monoclinic HfO2 [P21/c], Sc_Hf-W_Hf, charge +2, spin 1/2, about C1 symmetry, nucleus: Sc with 7 O at 2.09 to 2.30 Å, part of the defect, 2.18 Å from the atom with the most spin by PBEsol on HSE06 geometries (remark: not checked against measurements; the sign means little, as η is near 1) => scandium-45 quadrupole coupling constant (QCC) 9.27 MHz
ZrHfO4 [Pc], Ga_Hf-Sc_Hf, polar orthorhombic phase, Hf and Zr in alternate (001) planes, charge -1, spin 1/2, about C1 symmetry, nucleus: Sc with 7 O at 2.05 to 2.41 Å, part of the defect, 2.41 Å from the atom with the most spin by r2SCAN on HSE06 geometries (remark: not checked against measurements; this charge is never the stable one; the sign means little, as η is near 1) => scandium-45 quadrupole coupling constant (QCC) 15.4 MHz